DFT results

Calculations on ring-C5 adsorbed on Mo(321) (ring-C5: a ring of bare carbon atoms) with RPBE//rev-vdW-DF2 (remark: the same calculation in rev-vdW-DF2 missed its lab check) yield a formation energy (reference species: CH₄(g), H₂(g)) of 8.88 eV. With PBEsol on r2SCAN+rVV10 geometries, we obtain for Zr-doped Sr₃Ti₂O₇ (Ruddlesden-Popper phase, 1 Ti replaced per 2 formula units) (stress-free, space group C2, the ideal Ruddlesden-Popper cell's axes a ≤ b) (remark: not checked against measurements) an avg. Ti Born effective charge (BEC, aa component) of 6.82 e, a ⟨Z*bb⟩ of Ti of 6.82 e, a ⟨Z*cc⟩ of Ti of 5.71 e, an avg. O Born effective charge (BEC, aa component) of -2.96 e, a ⟨Z*bb⟩ of O of -2.96 e and a ⟨Z*cc⟩ of O of -2.78 e.